Calculated properties

formula & symmetry & case & functional & result \\
\hline
orthorhombic WOs$_2$Ir intermetallic & #63 & (001) slab, slab: large & RPBE & RPBE ΔE$_{ads}$(*N) -1.03 eV; RPBE ΔE$_{ads}$(*O) -0.87 eV; nitrogen adsorption energy minus oxygen adsorption energy calculated with the RPBE functional -0.16 eV \\
TiNi2Pt & Cmcm & (110) surface, no spin & DFT-r2SCAN & surface energy per unit area 2.25 J m-2 \\
tetragonal lithium zinc aluminum antimonide LiZnAlSb$_2$ & #115 & - & DFT-HSE06 & V/N 24.4 A^3/atom \\
(221) cubic calcium palladium nitride CaPd$_3$N surface & #221 & - & DFT-r2SCAN & surface energy per unit area 1.11 J m-2 \\